With r2SCAN, we obtain for a Sb dopant on a Pb site in trigonal Ba3ScPb2O9 [#164] (on 1 of 4 sublattice sites) (remark: doubtful) an energy of substitution of -4.40 eV.